low-density a-InGaZnO₄ model with ρ = 5.53 g·cm⁻³, O atom (bonded to 2 Ga and 2 Zn; to 2 Ga and 1 Zn without the defect; 3.19 Å from the defect) at an O vacancy (charge 0; the missing O was bonded to 1 In and 2 Ga; nearest metals Ga at 1.6 Å, In at 1.7 Å, Ga at 2.5 Å, Zn at 3.0 Å and Ga at 3.5 Å); LAK on r2SCAN geometries (remark: such values missed their lab check; a learned potential made the glass); quadrupole coupling C_Q of ¹⁷O 3.55 MHz